[hybrid DFT (HSE06)] wurtzite gallium(III) nitride, W interstitial defect (W(i)), net charge +3, electron spin 1/2, roughly Cs local symmetry: spin population summed over all Ga atoms = 0.03 electrons, spin population summed over all N atoms = 0.12 electrons, spin population summed over all W atoms = 0.85 electrons